DFT results

Hf2Zr2C in P4/mmm (1 + 1 superlattice) was studied in r²SCAN, where its density equals 9.457 g/cm^3, its average distance from each atom to its closest neighbor equals 2.472 angstrom, its lattice parameter a equals 4.648 angstrom, its c-axis lattice parameter equals 4.482 angstrom, its average distance d$_{avg}$ from Zr to the 2 nearest atoms equals 2.324 angstrom and its average distance d$_{avg}$ from Hf to the 2 nearest atoms equals 2.735 angstrom.

Within r²SCAN, rhombohedral Zr$_3$Ta$_3$Al$_2$ in R32 is found to have a near-Fermi-level density of states (DOS, window half-width ≈ 0.4 eV) of 1.127 states/eV per atom.

Within GGA-PBEsol, hexagonal ordered Cs$_{2.5}$K$_{0.5}$Sb in P-6m2 is found to have a formation energy per atom of -0.40 eV/atom.

Within SevenNet-l3i5 (machine-learned potential), orthorhombic PbGe$_3$C in Imm2 is found to have a formation energy per atom of 0.36 eV/atom.